Simulation summary

An O atom (bonded to C and Si; one of 2 alike) of intact adsorbed Si(OEt)4 on bare β-Si3N4(0001) (coverage 0.67 per nm²) was studied in PBEsol ΔSCF on r2SCAN+rVV10 geometries (remark: its lab check passed, but had no case like this; the surface is metastable, as it has a lower form; partly dissociated, with a bond stretched by over 18%), where its O 1s BE (vs. E<sub>vac</sub> of the adsorbate-free surface, one-point calibration to experiment) equals 537.89 eV.
Within r2SCAN ΔSCF on r2SCAN+rVV10 geometries, a surface O atom (bonded to 2 Hf, and to Hf of the adsorbate; 0.1 Å above the adsorbate-free surface's top heavy atom) beside intact adsorbed HfCl4 on bare monoclinic HfO2(001) (coverage 0.95 per nm²) (remark: its lab check passed, but had no case like this; the surface is metastable, as it has a lower form; partly dissociated, with a bond stretched by over 18%; a bond of the surface opens) is found to have an O 1s BE (vs. E<sub>vac</sub> of the adsorbate-free surface, one-point calibration to experiment) of 535.59 eV, a binding energy offset of the oxygen 1s photoemission peak from the substrate's own peak of -0.45 eV, an O 1s CLS in the initial-state approximation, relative to the substrate peak of -0.43 eV and a final-state component of the O 1s CLS (referenced to the substrate line) of -0.02 eV.